Compound	Symmetry	Functional	Result	measured
Mn(C3H6O)2(SCN)2	P-1	r²SCAN+rVV10	electron effective mass m_e* (2° off the b-axis) 1.9 m₀; electron effective mass at 12° from [101̄] 49 m₀	-
O₂Si	Imma, #74	r2SCAN	electron effective mass along a 0.60 m₀; m_e* along b 0.75 m₀; effective mass of electrons along the crystallographic c axis 0.76 m₀	O2Si (amorphous): electron mass 0.5 m_e (film, tunnelling effective mass, thermally grown thin oxide, Fowler-Nordheim tunnelling)
AgNaSe₃U	Cmcm, #63	r²SCAN+rVV10	effective mass of electrons along the crystallographic c axis 4.3 m₀; m_e* along b 28 m₀; electron effective mass along a 43 m₀	-
Cl₂IIr	P1̄, #2	r²SCAN+rVV10	electron effective mass along [101̄] 1.2 m₀; electron effective mass m_e* (16° off the b-axis) 2.0 m₀; electron effective mass at 19° from [101] 4.9 m₀	-